First-principles data

[r2SCAN+rVV10] CuSe2(010) [Pnnm] on top of InP(110) [F-43m]: shortest nearest-neighbour distance across the interface = 2.25 Å, interface dipole potential step ΔV = 0.35 eV
[r2SCAN+rVV10 with HSE06 band edges] AlN(11−20) (wurtzite structure) with a Zn(0001) overlayer: n-type SBH = 2.66 eV
[r2SCAN with HSE06 band edges] Au5Sn/ZnO(10-10) stack (remark: this method failed its lab check): n-type SBH = 0.00 eV, p-type SBH = 2.50 eV
[r2SCAN+rVV10 with HSE06 band edges] Ir3Ge7(110) [Im-3m] on top of AlSb(110) [F-43m] (remark: this method failed a lab check: a barrier's change between two metals on one substrate): n-type SBH = 1.15 eV, p-type SBH = 0.40 eV
[r2SCAN+rVV10] PtS2(0001) [P-3m1] on top of GaN(110) [F-43m]: work of separation = 0.56 J m⁻², shortest nearest-neighbour distance across the interface = 2.56 Å, interface dipole potential step ΔV = -0.25 eV
[r2SCAN+rVV10] CaF2(111) [Fm-3m] on top of graphene (remark: this method missed its lab check): bulk static ε_zz of the film material (z along the film normal) = 7.05, bulk ε_∞ of the film material along the surface normal = 2.20
[r2SCAN with HSE06 band edges] ZrO2 with a crystalline Nb3Rh metal gate, interfacial oxygen 2 nm⁻² (remark: a learned potential made the glass; doubtful): p-type SBH = 3.903 eV
[DFT-r2SCAN] ScNi/AlAs(001) stack: interfacial energy = -0.08 J m⁻²
[r2SCAN+rVV10] Pnma PtSi(101) on P2/c MgWO4(010) (remark: this method failed a lab check: work of separation): work of separation = 0.67 J m⁻²
[r2SCAN+rVV10] Sr2Ru3O10(10-1) [C2/m] on top of Bi2OS2(001) [P4/nmm]: shortest nearest-neighbour distance across the interface = 1.61 Å, interface dipole potential step ΔV = 0.31 eV
[r2SCAN+rVV10] TaC(110) (rock salt structure) with a Pt(001) overlayer (remark: this method failed its lab check): work of separation = 4.76 J m⁻², W_ad (capped at 2γ_metal) = 4.76 J m⁻², wetting angle θ = 25 degrees
[r2SCAN+rVV10] Sr3BiN(100) [Pm-3m] on top of RbCl(100) [Fm-3m]: work of separation = 0.39 J m⁻², shortest nearest-neighbour distance across the interface = 2.92 Å, interface dipole potential step ΔV = 0.32 eV